DFT results

According to r²SCAN+rVV10, IrCa$_2$B in #160 has an average volume per atom of 22.4 Å3/atom.
At the r2SCAN meta-GGA level, a random solid solution of Ba$_3$V$_{0.5}$P$_{1.5}$O$_8$ in #166 shows an average volume per atom of 15.0 Å3/atom.
According to r2SCAN meta-GGA, GaLa$_2$N$_3$ in #15 has an average volume per atom of 15.6 Å3/atom.
According to r²SCAN+rVV10, CaSb2F12 in C2 has an average volume per atom of 14.0 Å3/atom.
At the r²SCAN+rVV10 level, a random solid solution of Ge$_{0.933}$Zn$_{0.067}$Te in #160 shows an average volume per atom of 27.2 Å3/atom.
According to r²SCAN+rVV10, a random solid solution of CuIn$_{0.65}$Al$_{0.35}$Te$_2$ in #122 has an average volume per atom of 28.8 Å3/atom.
At the r²SCAN+rVV10 level, BaSrNiZn in R3m shows an average volume per atom of 32.7 Å3/atom.
At the r²SCAN+U level, VMnBiO$_5$ in #2 shows an average volume per atom of 14.1 Å3/atom.
According to r²SCAN+U, a random alloy of YTi0.5Al0.5O3 in Pnma has an average volume per atom of 10.9 Å3/atom.
According to r2SCAN meta-GGA, SnCuLaS$_3$ in #63 has an average volume per atom of 23.2 Å3/atom.
According to r2SCAN meta-GGA, monoclinic Cr$_3$Se$_4$ has an average volume per atom of 20.0 Å3/atom.
According to r2SCAN meta-GGA, a random solid solution of LiNb$_{0.5}$Ta$_{0.5}$O$_3$ in #161 has an average volume per atom of 10.5 Å3/atom.
According to r²SCAN+U, a random solid solution of Fe$_{0.25}$Ga$_{1.75}$O$_3$ in #167 has an average volume per atom of 9.7 Å3/atom.
According to r2SCAN meta-GGA, a random solid solution of Ba$_{0.5}$Sr$_{0.5}$MoO$_4$ in #88 has an average volume per atom of 15.7 Å3/atom.
According to r²SCAN+U, VLuO$_3$ in #62 has an average volume per atom of 10.9 Å3/atom.
At the r2SCAN meta-GGA level, CrCe$_2$N$_3$ in #71 shows an average volume per atom of 13.6 Å3/atom.